Within DFT-r2SCAN, an In atom (neighbours O at 2.02, 2.04, 2.12 and 2.13 Å; nearest metal Ga at 3.17 Å; 2.48 Å from the defect) at an O vacancy (charge +2; the missing O was bonded to 1 In, 2 Ga and 1 Zn; nearest metals Ga at 1.9 Å, Ga at 2.0 Å, Zn at 2.1 Å, In at 2.5 Å and Zn at 3.7 Å) in amorphous InGaZnO4 of low density (5.24 g/cm³) (remark: such values missed their lab check, which had only other elements; a learned potential made the glass; includes a lasting rearrangement of the glass) is found to have a quadrupole coupling C_Q of ¹¹⁵In of -323 MHz and a field-gradient asymmetry η of 0.27.